Calculations on MoO2Cl2 adsorbed on a full inhibitor layer of 3-hexyne (bound by hexyne → C6H9* + ½ H2; 3.4 per nm²), less one molecule per cell, on clean (0001) surface of cobalt (in-plane cell area 1.47 nm²) with r²SCAN+rVV10 (remark: the reference layer relaxed to a lower form) yield a closest Mo···Co contact, Mo of the molecule to Co of the surface of 2.30 angstrom, a vertical distance of the precursor's Mo above the undisturbed layer's highest heavy atom of -2.1 angstrom and a net Bader charge on the adsorbed molecule of -1.30 e.